Simulation summary

| compound | space group | method | change in cohesive energy on going from DFT to diffusion QMC [eV/atom] |
|---|---|---|---|
| CaI<sub>2</sub> | P4<sub>2</sub>/mnm | diffusion Monte Carlo on cohesion (with LDA's fixed nodes, against r2SCAN) | 0.03 |
| Cs4CI3 | R-3m | diffusion Monte Carlo on cohesion (with LDA's fixed nodes, against r2SCAN) | 0.12 |